Relaxed structures from a DFT study of interstitial Pt in InAl7N8 (Cm)

They can include metastable forms and reference structures, such as a clean host or a free molecule. Learned potentials proposed many of the starting structures, and made any amorphous part.

A periodic cell (Al28In4N32Pt), relaxed in r2SCAN:
65
Lattice="-5.0701 6.3149 5.4776 5.0701 6.3149 -5.4776 -5.1002 6.3149 -5.4806" pbc="T T T"
Al 0.011 11.114 -8.256
Al -2.369 9.483 -7.467
N -0.528 9.501 -7.53
Al 2.486 9.511 -7.372
Al -2.49 12.637 -7.263
N -0.581 12.622 -7.242
Al -2.61 15.821 -7.233
Pt -4.377 9.637 -6.202
In -5.06 6.517 -5.454
In -0.077 9.515 -5.49
In -5.058 12.474 -5.464
Al -0.019 6.338 -5.447
N -2.95 6.396 -5.433
N -2.516 9.513 -5.418
N 2.184 9.502 -5.395
N -2.942 12.633 -5.431
Al -5.087 15.818 -5.431
N -3.144 15.825 -5.406
Al -2.406 7.911 -4.473
Al -2.404 11.113 -4.473
Al -2.534 14.235 -4.516
N -5.688 14.294 -4.528
N -5.691 17.336 -4.524
N -0.495 7.79 -4.397
Al 2.278 7.756 -4.385
N -0.492 11.236 -4.389
N -6.042 7.842 -4.194
N -6.046 11.153 -4.189
Al -0.007 4.817 -2.767
N 1.987 4.8 -2.778
Al -5.052 14.208 -2.784
N -3.186 4.793 -2.722
N -3.183 7.945 -2.719
N -3.177 11.076 -2.715
N -3.18 14.226 -2.721
Al -5.106 7.911 -2.621
Al -0.026 7.913 -2.609
N 1.846 7.898 -2.561
Al -5.103 11.099 -2.622
Al -0.023 11.114 -2.604
N -0.758 3.202 -2.152
N -0.722 6.334 -1.926
N -5.78 9.505 -1.903
N -0.712 12.702 -1.916
Al -2.595 6.348 -1.821
Al -2.51 9.509 -1.825
N -0.607 9.512 -1.782
Al -7.561 12.686 -1.789
N -5.651 12.706 -1.769
Al -2.589 12.673 -1.819
Al -5.088 6.37 0.039
N -3.18 6.4 -0.002
N -2.931 9.503 0.003
N -3.18 12.608 -0.001
In -5.041 9.511 0.061
Al -1.046 3.177 0.579
Al -2.459 7.919 0.902
Al -2.462 11.085 0.904
N -5.735 7.8 0.992
Al -7.609 11.103 0.961
N -5.74 11.227 0.98
Al -2.79 4.933 1.092
Al -5.064 7.906 2.722
N -3.086 7.885 2.697
N -3.224 4.799 2.919

A periodic cell (Al28In4N32Pt, charge +4), relaxed in HSE06 with forces of up to 0.30 eV/Å left:
65
Lattice="-5.0701 6.3149 5.4776 5.0701 6.3149 -5.4776 -5.1002 6.3149 -5.4806" pbc="T T T"
Al -0.136 11.264 -8.083
N -0.666 9.52 -7.497
Al -2.522 12.719 -7.268
Al -2.649 15.767 -7.268
Al -2.687 9.578 -7.245
N -0.608 12.754 -7.228
In -5.084 6.308 -5.474
N 1.964 6.352 -5.466
In 0.077 9.461 -5.487
N 2.161 9.477 -5.468
In -5.006 12.642 -5.474
N -2.996 6.287 -5.41
Al 0.022 6.35 -5.432
Al -5.068 9.488 -5.387
N -3.119 9.491 -5.427
N -2.913 12.67 -5.448
N -2.912 15.762 -5.285
N -0.654 7.8 -4.505
Al -2.525 7.893 -4.541
Al 2.569 7.921 -4.501
N -5.728 7.993 -4.462
N -5.723 10.979 -4.468
Al -2.508 11.078 -4.537
N -0.635 11.155 -4.516
Al -2.24 14.142 -4.533
N -5.765 14.328 -4.469
N -5.719 17.211 -4.411
Pt -4.333 15.674 -3.692
Al -0.026 7.881 -2.756
Al -0.036 11.073 -2.761
N -2.956 14.349 -2.801
N -3.202 4.623 -2.75
Al 0.048 4.798 -2.679
N 1.952 4.821 -2.676
N -3.206 7.888 -2.743
N 1.883 7.9 -2.701
Al -5.108 7.963 -2.726
Al -5.112 11.055 -2.734
N -3.208 11.097 -2.749
Al -5.994 14.093 -2.627
Al -2.602 9.498 -2.009
N -0.696 12.649 -1.958
N -0.708 6.33 -1.935
N -5.806 9.502 -1.942
N -0.684 9.482 -1.939
Al -2.613 12.669 -1.851
N -0.422 3.179 -1.781
Al -2.571 6.354 -1.819
Al -2.315 3.163 -1.742
Al -7.658 12.446 -1.715
N -5.738 12.549 -1.744
Al -0.879 9.481 -0.144
Al -5.026 6.29 0.043
N -3.104 6.266 -0.001
In -5.038 9.537 -0.037
N -2.826 9.503 -0.034
Al -2.742 7.843 0.914
Al -2.49 4.713 0.977
N -5.422 7.8 1.029
Al -7.443 11.111 0.968
Al -2.609 11.139 1.003
N -5.594 11.195 1.046
N -3.205 4.704 2.779
Al -4.995 7.882 2.822
N -2.944 7.852 2.825

A periodic cell (Al28In4N32Pt, charge +3, net moment 1 μB), relaxed in HSE06:
65
Lattice="-5.0701 6.3149 5.4776 5.0701 6.3149 -5.4776 -5.1002 6.3149 -5.4806" pbc="T T T"
Al -0.044 11.225 -8.102
N -0.674 9.506 -7.501
Al -2.51 12.707 -7.281
N -0.603 12.721 -7.255
Al -2.624 15.771 -7.265
Al -2.672 9.579 -7.246
N 1.962 6.357 -5.466
In 0.07 9.459 -5.504
N 2.158 9.475 -5.47
In -5.001 12.645 -5.46
N -2.9 12.672 -5.452
In -5.087 18.913 -5.468
N -2.997 6.292 -5.398
Al 0.016 6.357 -5.435
Al -5.072 9.484 -5.394
N -3.122 9.495 -5.425
N -2.838 15.768 -5.305
N -0.651 7.807 -4.496
Al -2.525 7.899 -4.529
Al 2.576 7.924 -4.506
N -5.72 7.985 -4.468
N -5.725 10.968 -4.472
Al -2.509 11.079 -4.534
N -0.639 11.145 -4.506
Al -2.214 14.143 -4.536
N -5.973 14.218 -4.518
N -5.72 17.19 -4.42
Pt -4.306 15.6 -3.756
N -3.209 11.116 -2.75
N -2.907 14.347 -2.802
N -3.127 4.756 -2.673
Al 0.045 4.814 -2.673
N 1.945 4.818 -2.679
Al -5.096 7.948 -2.728
N -3.196 7.911 -2.732
Al -0.014 7.897 -2.746
N 1.898 7.907 -2.704
Al -5.114 11.062 -2.738
Al -0.034 11.067 -2.75
Al -6.013 14.097 -2.676
N -5.787 9.498 -1.957
Al -2.611 9.519 -1.996
N -0.686 12.644 -1.953
N -0.672 6.357 -1.923
N -0.689 9.485 -1.914
Al -2.6 12.686 -1.852
Al -2.334 3.209 -1.759
N -0.433 3.193 -1.781
Al -2.542 6.371 -1.803
N -5.746 12.562 -1.752
Al -7.667 12.457 -1.706
Al -0.914 9.427 -0.11
N -3.14 6.244 -0.004
Al -5.035 6.269 0.023
N -2.865 9.518 -0.036
In -5.064 9.556 -0.035
Al -2.815 7.822 0.915
Al -2.497 4.718 0.97
N -5.389 7.792 1.022
Al -7.458 11.122 1.013
Al -2.601 11.137 1.002
N -5.598 11.213 1.054
N -3.2 4.705 2.782
Al -5.002 7.889 2.835
N -2.985 7.855 2.851

A periodic cell (Al28In4N32Pt, charge +2), relaxed in HSE06 with forces of up to 0.15 eV/Å left:
65
Lattice="-5.0701 6.3149 5.4776 5.0701 6.3149 -5.4776 -5.1002 6.3149 -5.4806" pbc="T T T"
Al -0.018 11.049 -8.234
Al -2.304 9.304 -7.989
N -0.576 9.42 -7.49
Al 2.434 9.465 -7.377
Al -2.54 12.58 -7.251
N -0.645 12.573 -7.289
Al -2.652 15.743 -7.278
Pt -3.851 9.861 -6.354
In -5.102 6.338 -5.458
N -3.003 6.312 -5.475
N 2.146 9.432 -5.457
In -0.097 9.45 -5.468
Al -0.078 12.623 -5.457
N -2.996 12.621 -5.419
N -3.221 15.763 -5.447
N -2.815 9.472 -4.914
Al -2.566 14.218 -4.533
N -5.786 14.268 -4.479
N -5.811 17.236 -4.469
Al -2.444 7.728 -4.402
N -0.574 7.72 -4.439
Al 2.356 7.759 -4.425
N -5.945 7.886 -4.388
N -5.943 10.984 -4.384
N -0.597 11.165 -4.423
Al -2.466 11.197 -4.314
N -3.203 4.712 -2.763
Al -0.157 4.79 -2.804
Al -5.048 14.123 -2.765
N 1.821 4.653 -2.739
Al -5.161 7.873 -2.71
N -3.239 7.853 -2.69
Al -0.047 7.856 -2.659
Al -5.155 11.003 -2.7
N -3.171 14.188 -2.722
N 1.838 7.808 -2.623
Al -0.038 11.043 -2.649
N -3.235 11.066 -2.615
N -0.659 3.168 -1.856
N -0.769 6.297 -1.937
N -5.837 9.434 -1.949
N -0.734 12.626 -1.923
Al -2.652 6.269 -1.831
Al -2.549 9.445 -1.847
N -0.637 9.447 -1.805
Al -7.601 12.592 -1.831
N -5.695 12.613 -1.818
Al -2.617 12.634 -1.775
In -0.004 6.222 0.006
N -3.232 6.253 -0.036
In -5.092 9.434 -0.016
N -2.989 9.415 -0.002
Al -0.063 9.439 0.037
Al -5.136 12.58 0.001
N -3.219 12.582 0.034
Al -0.934 3.109 0.146
Al -2.553 7.771 0.803
Al -2.571 11.027 0.841
Al -7.664 11.016 0.901
N -5.797 11.126 0.949
Al -2.712 4.793 1.035
N -5.77 7.769 1.003
N -3.169 7.742 2.601
Al -5.103 7.827 2.726
N -3.229 4.711 2.838

A periodic cell (Al28In4N32Pt, charge +1, net moment 1 μB), relaxed in HSE06:
65
Lattice="-5.0701 6.3149 5.4776 5.0701 6.3149 -5.4776 -5.1002 6.3149 -5.4806" pbc="T T T"
Al -0.034 11.049 -8.254
Al -2.433 9.415 -7.844
N -0.64 9.436 -7.503
Al 2.423 9.452 -7.389
Al -2.527 12.574 -7.291
N -0.625 12.578 -7.284
Al -2.637 15.754 -7.275
Pt -4.067 9.585 -6.186
N -2.982 6.311 -5.464
In -5.085 6.4 -5.464
In -0.164 9.448 -5.471
N 2.093 9.435 -5.452
In -5.083 12.469 -5.471
N -2.975 12.594 -5.452
Al -0.054 12.65 -5.464
N -3.197 15.762 -5.45
N -2.62 9.459 -4.998
N -5.743 14.246 -4.523
Al -2.573 14.201 -4.55
N -5.746 17.256 -4.522
Al -2.417 7.735 -4.4
N -0.526 7.692 -4.424
Al 2.273 7.726 -4.42
Al -2.412 11.172 -4.378
N -0.522 11.201 -4.417
N -6.03 7.851 -4.334
N -6.015 10.996 -4.345
N 1.915 4.764 -2.867
N -3.219 4.708 -2.754
Al -0.055 4.759 -2.761
Al -5.093 14.144 -2.779
N -3.228 7.845 -2.696
Al -5.159 7.868 -2.701
Al -5.156 11.008 -2.703
N -3.226 11.052 -2.68
N -3.209 14.186 -2.746
Al -0.043 7.841 -2.637
N 1.83 7.83 -2.602
Al -0.035 11.053 -2.635
N -0.725 3.14 -1.866
N -0.75 6.268 -1.929
N -5.816 9.439 -1.937
Al -2.545 9.445 -1.866
N -0.741 12.632 -1.924
Al -2.635 6.26 -1.828
N -0.635 9.447 -1.82
Al -7.598 12.618 -1.825
N -5.696 12.616 -1.815
Al -2.629 12.633 -1.817
N -3.216 6.298 -0.033
In -5.066 9.444 0.002
N -2.964 9.436 -0.027
Al -0.036 9.438 0.02
Al -5.129 12.555 0.005
N -3.222 12.575 -0.026
Al -1.068 3.096 0.239
Al -2.511 7.816 0.816
Al -2.512 11.053 0.82
Al -7.65 11.012 0.921
Al -2.781 4.827 1.047
N -5.773 7.778 1.001
N -5.781 11.116 0.99
N -3.157 7.782 2.602
Al -5.111 7.835 2.73
N -3.232 4.731 2.867

A periodic cell (Al28In4N32Pt), relaxed in HSE06 with forces of up to 0.11 eV/Å left:
65
Lattice="-5.0701 6.3149 5.4776 5.0701 6.3149 -5.4776 -5.1002 6.3149 -5.4806" pbc="T T T"
Al -0.043 11.069 -8.09
N -0.734 9.489 -7.399
Al -2.61 9.505 -7.301
Al -2.526 12.667 -7.304
N -0.622 12.669 -7.262
Al -2.604 15.83 -7.298
In 5.01 6.357 -5.483
In 0.024 9.331 -5.461
N -3.195 9.559 -5.481
N -2.953 12.661 -5.476
N -3.196 15.764 -5.479
N -2.903 6.345 -5.393
N 2.562 6.357 -5.418
Al -5.105 9.53 -5.44
N 2.135 9.474 -5.429
In -5.057 12.668 -5.423
Al -5.106 15.809 -5.448
Al -1.06 6.335 -4.906
Al -2.476 11.078 -4.576
Al -2.479 14.241 -4.573
Al 2.68 7.955 -4.473
N -5.748 10.963 -4.49
N -0.603 11.139 -4.524
N -5.753 14.378 -4.502
N -5.576 8.075 -4.395
Al -2.801 8.093 -4.387
N -5.58 17.265 -4.402
N -0.953 7.997 -4.199
N -3.1 11.046 -2.78
Al -5.082 11.066 -2.756
Al 0.034 11.053 -2.779
Al -5.095 14.287 -2.769
N -3.098 14.269 -2.777
N 1.904 4.787 -2.718
N 1.909 7.919 -2.714
N -3.24 4.738 -2.563
Al -0.022 4.754 -2.623
Al -0.019 7.942 -2.626
Al -5.11 7.958 -2.608
N -3.238 7.958 -2.562
N -5.838 12.676 -2.132
Al -2.347 12.642 -1.988
N -0.506 12.659 -2.04
N -0.693 6.348 -1.902
N -5.795 9.545 -1.913
Al -7.668 12.669 -1.894
Al -2.477 3.163 -1.783
N -0.567 3.151 -1.762
Al -2.595 6.348 -1.757
Al -2.477 9.53 -1.786
N -0.567 9.547 -1.768
Pt -4.356 12.781 -0.725
Al -5.073 6.346 0.049
N -2.942 9.554 0.046
In -5.047 9.665 0.026
N -3.129 6.352 0.071
Al -2.519 4.762 0.962
N -5.676 7.864 0.957
Al -2.524 7.946 0.96
Al -2.393 11.07 1.003
Al -7.875 10.912 1.092
N -6.022 10.999 1.276
Al -5.043 7.956 2.703
N -3.163 4.754 2.757
N -3.17 7.951 2.756

A periodic cell (Al28In4N32Pt, charge -1, net moment 1 μB), relaxed in HSE06 with forces of up to 0.13 eV/Å left:
65
Lattice="-5.0701 6.3149 5.4776 5.0701 6.3149 -5.4776 -5.1002 6.3149 -5.4806" pbc="T T T"
Al -0.059 11.004 -8.111
N -0.768 9.44 -7.446
Al -2.626 9.441 -7.335
Al -2.532 12.601 -7.341
N -0.634 12.601 -7.295
Al -2.625 15.762 -7.334
In 0.067 9.137 -5.527
N 2.197 9.438 -5.454
N -3.215 9.5 -5.519
N -2.925 12.601 -5.508
Al 0.004 12.601 -5.463
N -3.21 15.704 -5.515
N -2.93 6.289 -5.425
In -5.028 12.602 -5.422
Al -1.102 6.298 -4.885
Al -2.44 10.999 -4.627
N -0.568 11.035 -4.599
Al -2.443 14.2 -4.623
Al 2.668 7.889 -4.521
N -5.728 10.903 -4.497
N -5.73 14.302 -4.499
N -5.567 7.994 -4.435
Al -2.861 8.04 -4.405
N -5.565 17.21 -4.434
N -1.03 7.953 -4.168
N 1.89 4.727 -2.757
N 1.89 7.847 -2.756
N -3.071 10.977 -2.835
Al 0.023 10.982 -2.838
N -3.075 14.218 -2.83
Al -5.07 10.987 -2.747
Al -5.076 14.218 -2.749
N -3.261 4.68 -2.574
Al -0.034 4.696 -2.645
Al -5.133 7.885 -2.633
N -3.268 7.892 -2.569
Al -0.035 7.88 -2.642
N -5.852 12.601 -2.172
N -0.525 12.601 -2.108
N -5.836 9.452 -1.967
Al -2.37 12.596 -2.025
N -0.691 6.287 -1.897
Al -7.673 12.602 -1.919
Al -2.471 3.107 -1.814
N -0.561 3.087 -1.797
Al -2.599 6.287 -1.773
Al -2.47 9.464 -1.815
N -0.56 9.488 -1.791
Pt -4.398 12.612 -0.72
In -5.005 9.744 -0.05
In -0.076 12.602 -0.07
Al -0.026 3.155 0.013
Al -0.02 9.42 0.016
N -2.88 9.454 0.024
N -2.505 12.598 0.017
N -3.119 6.287 0.052
Al -2.503 4.705 0.946
N -5.64 7.852 0.88
Al -2.505 7.87 0.944
Al -2.396 10.997 0.959
Al -7.918 10.854 1.068
N -6.084 10.951 1.295
Al -5.048 7.904 2.64
N -3.176 4.693 2.731
N -3.177 7.88 2.73

A periodic cell (Al28In4N32Pt, charge -2, net moment 2 μB), relaxed in HSE06 with forces of up to 0.22 eV/Å left:
65
Lattice="-5.0701 6.3149 5.4776 5.0701 6.3149 -5.4776 -5.1002 6.3149 -5.4806" pbc="T T T"
Al -0.078 10.999 -8.094
N -0.759 9.417 -7.437
Al -2.617 9.43 -7.336
Al -2.538 12.602 -7.338
N -0.65 12.602 -7.29
Al -2.617 15.774 -7.336
In 0.062 9.07 -5.515
N 2.2 9.435 -5.465
N -3.223 9.501 -5.534
N -2.92 12.602 -5.502
N -3.223 15.703 -5.534
N -2.933 6.287 -5.417
In -5.025 12.602 -5.418
Al -1.096 6.287 -4.747
Al -2.426 10.984 -4.635
N -0.552 11.023 -4.619
Al -2.426 14.22 -4.635
Al 2.661 7.873 -4.54
N -5.729 10.897 -4.513
N -5.729 14.308 -4.513
N -5.547 7.998 -4.425
Al -2.915 8.035 -4.404
N -5.547 17.206 -4.425
N -1.112 8.014 -4.11
N -3.068 10.951 -2.858
Al 0.025 10.991 -2.85
N -3.068 14.253 -2.857
N 1.905 4.72 -2.754
N 1.905 7.854 -2.754
Al -5.045 10.993 -2.767
Al -5.045 14.21 -2.766
Al -0.027 4.688 -2.653
Al -0.028 7.886 -2.652
Al -5.148 7.89 -2.617
N -3.292 4.695 -2.548
N -3.292 7.88 -2.549
N -5.8 12.602 -2.24
N -0.552 12.602 -2.152
N -5.829 9.472 -1.96
Al -2.425 12.602 -2.022
N -0.686 6.287 -1.902
Al -7.61 12.602 -1.906
Al -2.462 3.124 -1.833
N -0.549 3.076 -1.792
Al -2.606 6.287 -1.767
Al -2.462 9.45 -1.833
N -0.55 9.498 -1.792
Pt -4.399 12.602 -0.627
In -0.088 12.602 -0.102
Al -0.027 3.15 0.007
Al -5.062 6.287 0.012
Al -0.027 9.425 0.007
N -2.87 9.454 0.012
In -5.008 9.819 -0.038
N -2.399 12.602 -0.027
N -3.114 6.287 0.057
Al -2.502 4.7 0.943
N -5.622 7.866 0.859
Al -2.502 7.874 0.943
Al -2.409 11.016 0.938
Al -7.985 10.854 1.074
N -6.182 10.874 1.368
Al -5.045 7.898 2.627
N -3.167 4.704 2.732
N -3.167 7.871 2.732

A periodic cell (Al28In4N32Pt, charge +2, net moment 2 μB), relaxed in HSE06:
65
Lattice="-5.0701 6.3149 5.4776 5.0701 6.3149 -5.4776 -5.1002 6.3149 -5.4806" pbc="T T T"
Al -0.022 11.047 -8.245
Al -2.404 9.418 -7.894
N -0.634 9.437 -7.49
Al 2.426 9.444 -7.38
Al -2.525 12.584 -7.291
N -0.625 12.575 -7.285
Al -2.641 15.756 -7.279
Pt -4.053 9.641 -6.192
N -2.99 6.315 -5.461
In -5.093 6.371 -5.465
In -0.126 9.439 -5.472
In -5.101 12.516 -5.467
N -2.99 12.595 -5.455
Al -0.061 12.639 -5.469
N -3.204 15.762 -5.454
N 2.108 9.433 -5.449
N -2.675 9.43 -5.018
Al -2.577 14.207 -4.554
N -5.76 14.264 -4.504
N -5.758 17.248 -4.503
Al -2.414 7.693 -4.361
N -0.543 7.698 -4.427
Al 2.292 7.716 -4.42
N -5.993 11.001 -4.36
Al -2.419 11.204 -4.367
N -0.555 11.179 -4.425
N -6.008 7.846 -4.344
N 1.903 4.762 -2.854
Al -0.051 4.798 -2.801
Al -5.086 14.146 -2.771
N -3.2 4.7 -2.748
N -3.229 7.842 -2.684
Al -5.159 7.865 -2.699
Al -5.157 11.008 -2.705
N -3.224 11.039 -2.688
N -3.197 14.186 -2.744
Al -0.04 7.85 -2.639
N 1.832 7.829 -2.612
Al -0.038 11.045 -2.639
N -0.751 6.274 -1.933
N -5.822 9.438 -1.948
Al -2.543 9.441 -1.852
N -0.742 12.63 -1.93
N -0.664 3.148 -1.823
Al -2.636 6.256 -1.816
N -0.636 9.447 -1.814
Al -7.597 12.615 -1.822
N -5.695 12.616 -1.82
Al -2.629 12.629 -1.817
N -3.222 6.293 -0.023
In -5.075 9.441 -0.012
N -2.974 9.437 -0.019
Al -0.042 9.442 0.025
Al -5.133 12.559 -0.005
N -3.224 12.575 -0.026
Al -1.068 3.094 0.261
Al -2.527 7.816 0.82
Al -2.523 11.054 0.817
Al -7.656 11.006 0.916
N -5.777 7.773 0.994
N -5.788 11.116 0.974
Al -2.762 4.832 1.051
N -3.163 7.792 2.619
Al -5.099 7.805 2.703
N -3.234 4.735 2.859

A periodic cell (Al28In4N32Pt, charge +4), relaxed in DD-RSH-CAM with forces of up to 0.31 eV/Å left:
65
Lattice="-5.0701 6.3149 5.4776 5.0701 6.3149 -5.4776 -5.1002 6.3149 -5.4806" pbc="T T T"
Al -0.137 11.256 -8.087
N -0.665 9.517 -7.499
Al -2.52 12.717 -7.268
Al -2.642 15.768 -7.272
Al -2.688 9.579 -7.246
N -0.606 12.747 -7.233
In -5.085 6.309 -5.473
N 1.963 6.352 -5.465
In 0.074 9.461 -5.486
N 2.162 9.477 -5.469
In -5.007 12.642 -5.471
N -2.994 6.286 -5.411
Al 0.018 6.35 -5.431
Al -5.07 9.488 -5.387
N -3.119 9.492 -5.428
N -2.911 12.671 -5.449
N -2.905 15.763 -5.28
N -0.653 7.798 -4.502
Al -2.523 7.891 -4.542
Al 2.571 7.924 -4.502
N -5.728 7.996 -4.46
N -5.724 10.977 -4.466
Al -2.506 11.081 -4.537
N -0.634 11.157 -4.513
Al -2.243 14.142 -4.532
N -5.762 14.332 -4.467
N -5.719 17.208 -4.412
Pt -4.33 15.673 -3.692
N -3.204 4.62 -2.753
Al -0.026 7.882 -2.755
Al -0.036 11.073 -2.76
N -2.951 14.353 -2.804
Al 0.046 4.799 -2.681
N 1.95 4.82 -2.677
N -3.204 7.89 -2.743
N 1.885 7.9 -2.699
Al -5.106 7.961 -2.727
Al -5.112 11.055 -2.734
N -3.207 11.097 -2.749
Al -5.999 14.096 -2.63
Al -2.601 9.499 -2.007
N -0.694 12.648 -1.959
N -0.707 6.331 -1.935
N -5.801 9.501 -1.944
N -0.688 9.482 -1.934
N -0.426 3.18 -1.782
Al -2.568 6.359 -1.816
Al -2.61 12.667 -1.85
Al -2.317 3.163 -1.743
Al -7.657 12.447 -1.714
N -5.741 12.553 -1.748
Al -0.887 9.481 -0.139
Al -5.028 6.29 0.043
N -3.106 6.268 0.001
In -5.043 9.536 -0.032
N -2.826 9.502 -0.032
Al -2.74 7.843 0.913
Al -2.489 4.711 0.976
N -5.429 7.796 1.028
Al -7.444 11.112 0.969
Al -2.608 11.139 1.004
N -5.597 11.199 1.047
N -3.204 4.705 2.781
Al -5.002 7.883 2.818
N -2.943 7.853 2.822

A periodic cell (Al28In4N32Pt, charge +3, net moment 1 μB), relaxed in DD-RSH-CAM:
65
Lattice="-5.0701 6.3149 5.4776 5.0701 6.3149 -5.4776 -5.1002 6.3149 -5.4806" pbc="T T T"
Al -0.049 11.22 -8.105
N -0.673 9.503 -7.503
Al -2.509 12.707 -7.28
N -0.602 12.716 -7.257
Al -2.619 15.771 -7.266
Al -2.672 9.579 -7.247
N 1.962 6.359 -5.465
In 0.068 9.459 -5.502
N 2.159 9.475 -5.471
In -5.006 12.647 -5.46
N -2.9 12.672 -5.452
In -5.088 18.915 -5.467
N -2.994 6.292 -5.399
Al 0.013 6.357 -5.435
Al -5.072 9.486 -5.393
N -3.121 9.496 -5.426
N -2.829 15.768 -5.3
N -0.651 7.804 -4.494
Al -2.524 7.898 -4.529
Al 2.578 7.927 -4.506
N -5.72 7.989 -4.465
N -5.726 10.967 -4.47
Al -2.507 11.081 -4.534
N -0.639 11.148 -4.503
Al -2.216 14.142 -4.535
N -5.969 14.226 -4.517
N -5.72 17.188 -4.421
Pt -4.3 15.6 -3.754
N -3.21 11.116 -2.75
N -2.899 14.351 -2.803
N -3.129 4.752 -2.677
Al 0.045 4.815 -2.674
N 1.945 4.818 -2.679
Al -5.096 7.948 -2.728
N -3.197 7.911 -2.733
Al -0.016 7.896 -2.744
N 1.898 7.907 -2.702
Al -5.115 11.062 -2.738
Al -0.035 11.066 -2.749
Al -6.02 14.101 -2.679
N -5.783 9.498 -1.959
Al -2.611 9.519 -1.996
N -0.684 12.644 -1.954
N -0.674 6.356 -1.925
N -0.694 9.485 -1.91
Al -2.597 12.685 -1.852
Al -2.332 3.209 -1.758
N -0.434 3.193 -1.782
Al -2.544 6.368 -1.805
N -5.75 12.566 -1.756
Al -7.667 12.457 -1.706
Al -0.922 9.43 -0.106
N -3.141 6.245 -0.003
Al -5.035 6.269 0.026
N -2.864 9.517 -0.035
In -5.068 9.553 -0.031
Al -2.806 7.82 0.913
Al -2.496 4.716 0.969
N -5.395 7.789 1.022
Al -7.455 11.124 1.011
Al -2.601 11.137 1.003
N -5.599 11.216 1.054
N -3.2 4.704 2.785
Al -5.006 7.888 2.831
N -2.984 7.856 2.847

A periodic cell (Al28In4N32Pt, charge +2), relaxed in DD-RSH-CAM with forces of up to 0.16 eV/Å left:
65
Lattice="-5.0701 6.3149 5.4776 5.0701 6.3149 -5.4776 -5.1002 6.3149 -5.4806" pbc="T T T"
Al -0.019 11.047 -8.235
Al -2.304 9.307 -7.986
N -0.578 9.42 -7.493
Al 2.434 9.463 -7.377
N -0.645 12.574 -7.289
Al -2.653 15.744 -7.28
Al -2.539 12.581 -7.249
Pt -3.851 9.856 -6.356
In -5.104 6.338 -5.459
N -3.002 6.312 -5.472
In -0.097 9.45 -5.469
N 2.151 9.434 -5.457
Al -0.077 12.621 -5.455
N -2.997 12.617 -5.419
N -3.217 15.763 -5.446
N -2.818 9.472 -4.915
Al -2.564 14.214 -4.533
N -5.788 14.272 -4.477
N -5.811 17.235 -4.468
Al -2.443 7.73 -4.402
N -0.576 7.719 -4.439
Al 2.362 7.758 -4.426
N -5.945 7.891 -4.389
N -5.944 10.983 -4.384
N -0.599 11.166 -4.423
Al -2.466 11.194 -4.316
N -3.204 4.712 -2.762
Al -0.156 4.788 -2.803
Al -5.05 14.125 -2.764
N 1.822 4.651 -2.737
Al -5.161 7.874 -2.712
N -3.237 7.852 -2.69
Al -0.046 7.852 -2.661
Al -5.156 11.002 -2.701
Al -0.038 11.044 -2.652
N -3.174 14.187 -2.723
N 1.838 7.808 -2.626
N -3.234 11.065 -2.618
N -5.838 9.434 -1.952
N -0.66 3.167 -1.853
N -0.768 6.294 -1.939
N -0.735 12.625 -1.926
Al -2.651 6.268 -1.83
Al -2.547 9.445 -1.845
N -0.636 9.446 -1.806
Al -7.601 12.593 -1.829
N -5.695 12.612 -1.817
Al -2.618 12.632 -1.777
In -0.008 6.225 0.007
N -3.23 6.257 -0.033
In -5.096 9.434 -0.017
N -2.99 9.416 -0.002
Al -0.063 9.439 0.039
Al -5.136 12.581 0.004
N -3.217 12.582 0.033
Al -0.937 3.112 0.148
Al -2.554 7.776 0.807
Al -2.569 11.026 0.84
Al -7.661 11.018 0.903
Al -2.707 4.795 1.035
N -5.77 7.766 1.003
N -5.796 11.128 0.953
N -3.169 7.748 2.604
Al -5.106 7.825 2.723
N -3.229 4.714 2.836

A periodic cell (Al28In4N32Pt, charge +1, net moment 1 μB), relaxed in DD-RSH-CAM:
65
Lattice="-5.0701 6.3149 5.4776 5.0701 6.3149 -5.4776 -5.1002 6.3149 -5.4806" pbc="T T T"
Al -0.035 11.046 -8.252
Al -2.441 9.42 -7.838
N -0.649 9.437 -7.499
Al 2.431 9.451 -7.391
Al -2.527 12.575 -7.292
N -0.626 12.579 -7.285
Al -2.639 15.755 -7.278
Pt -4.067 9.561 -6.18
N -2.982 6.31 -5.462
In -5.089 6.396 -5.466
In -0.154 9.447 -5.469
N 2.102 9.436 -5.452
In -5.087 12.476 -5.471
N -2.977 12.592 -5.452
Al -0.053 12.648 -5.463
N -3.195 15.761 -5.45
N -2.625 9.458 -4.98
Al -2.572 14.198 -4.551
N -5.746 14.251 -4.52
N -5.748 17.253 -4.519
Al -2.418 7.731 -4.397
N -0.531 7.691 -4.426
Al 2.285 7.726 -4.421
Al -2.412 11.174 -4.378
N -0.527 11.201 -4.42
N -6.025 7.857 -4.336
N -6.01 10.994 -4.347
N 1.914 4.764 -2.869
N -3.22 4.706 -2.752
Al -0.055 4.757 -2.764
Al -5.096 14.149 -2.777
N -3.227 7.843 -2.694
Al -5.16 7.87 -2.702
Al -5.158 11.008 -2.705
N -3.225 11.052 -2.681
N -3.211 14.187 -2.747
Al -0.042 7.838 -2.642
N 1.83 7.829 -2.607
Al -0.035 11.054 -2.641
N -0.722 3.139 -1.869
N -0.75 6.266 -1.933
N -5.819 9.439 -1.941
Al -2.542 9.445 -1.864
N -0.743 12.631 -1.929
Al -2.635 6.26 -1.827
N -0.632 9.446 -1.822
Al -7.598 12.62 -1.823
N -5.696 12.616 -1.815
Al -2.631 12.633 -1.818
N -3.213 6.299 -0.03
In -5.071 9.444 -0.001
N -2.965 9.438 -0.028
Al -0.038 9.439 0.022
Al -5.128 12.557 0.006
N -3.22 12.577 -0.024
Al -1.066 3.1 0.237
Al -2.513 7.821 0.819
Al -2.514 11.052 0.822
Al -7.648 11.013 0.922
Al -2.77 4.829 1.048
N -5.774 7.773 0.999
N -5.78 11.119 0.99
N -3.157 7.788 2.604
Al -5.115 7.833 2.726
N -3.233 4.734 2.864
